GGA-PBE predicts that cubic TiMg<sub>4</sub>N<sub>4</sub> (P-43m, #215) has an elastic tensor component C<sub>44</sub> of 72.86 GPa, a Poisson's ratio (Voigt–Reuss–Hill average) of 0.245, a polycrystalline longitudinal elastic wave velocity v<sub>l</sub> of 8.864 km/s, a speed of sound (shear waves, polycrystal) of 5.151 km/s and a Debye temperature from elastic constants of 730.6 K.
GW (G0W0 from PBE) gives BaTiO3 (Amm2) a theoretical E<sub>g</sub> of 4.01 eV. When BaTiO3 (perovskite, P4mm) is measured, the band gap is 3.22 eV.